rhombohedral PbSiC₂(112̄0) surface (space group R3m, #160), d_slab = 6.8 Å by PBE+D3 (remark: doubtful: the gap is so narrow that the bands may be crossed or inverted) -> calculated band gap 0.08 eV
orthorhombic Ag₃CuSn₂(0 1 0) surface (space group Immm, #71), d_slab = 4.2 Å by DFT-PBE -> calculated band gap 0.00 eV
tetragonal Fe₂TeO₆(0 0 1) surface (space group P4₂/mnm, #136), d_slab = 4.5 Å by PBE+U (remark: not the ground state; doubtful: the gap is so narrow that the bands may be crossed or inverted) -> calculated band gap 0.13 eV
Nb2C (space group Pnma), (100) surface, 16.3 Å film by DFT-PBEsol -> calculated band gap 0.00 eV; vs observed: bulk NbC0.5 (alloy, orthorhombic): band gap = 0 eV (a metal, no gap)